We ran transition-state theory on ωB97M-V//r²SCAN+rVV10 on the reaction Mo(CO)6 → MoC6O6* (in which the surface's Si-O bond parts) on amorphous SiO₂ dried to 1.4 free OH per nm², with strained Si atoms exposed (1.45 nm² supercell, gas pressure 10 Pa) (remark: r2SCAN+rVV10 missed its lab check on sticking probabilities; one patch of a glass that a learned potential made; the product can fall back, so it assumes a further step that takes 1 s; the slab has a lower form; with estimated vibrations) and found that its log10 of the net rate per site in s⁻¹, ignoring competing reactions (150 °C) is -12.1, its log10 of the net rate per site in s⁻¹, ignoring competing reactions (250 °C) is -12.2, its log10 of the net rate per site in s⁻¹, ignoring competing reactions (350 °C) is -12.3 and its log10 of the net rate per site in s⁻¹, ignoring competing reactions (450 °C) is -12.4.